La5PtZn4 in P4/mmm, (110) surface, 5.2 Å film | r2SCAN+SOC | work function 2.72 eV
Al2Zr6P in #189, (10-10) facet, t_film = 13.0 Å | MS-B86bl | work function 3.61 eV
SnPb2STe2 in #164, (11-20) facet, t_film = 6.6 Å | r²SCAN | work function 4.24 eV
Pt8PdAl2 in C2/m, (001) surface, 11.9 Å film | WC | work function 4.85 eV
La2I5 in #11, (001) facet, t_film = 14.7 Å | optB88-vdW | work function 4.06 eV
SnNbHf in #139, (001) facet, t_film = 7.6 Å | BEEF-vdW | work function 4.04 eV
Mg6PtAg2 in P-3m1, (10-11) surface, 3.7 Å film | HSE (remark: doubtful) | work function 3.24 eV
ordered Ta0.875Nb0.125 in #139, (100) facet, t_film = 4.6 Å | LDA | work function 4.33 eV
MoNbTaP3 in #38, (010) facet, t_film = 4.9 Å | r2SCAN+SOC (remark: doubtful: the cells may differ in a second way, such as a distortion that only some of them made, so their differences needn't come from the stated change) | work function 4.44 eV
CuBaAs in #109, (100) facet, t_film = 11.0 Å | GGA-PBEsol | work function 3.03 eV
La3RuTe in C2/m, (010) surface, 6.5 Å film | HSE | work function 2.72 eV
ZnAg4Pd5 in #123, (110) facet, t_film = 4.0 Å | HSE12 | work function 4.47 eV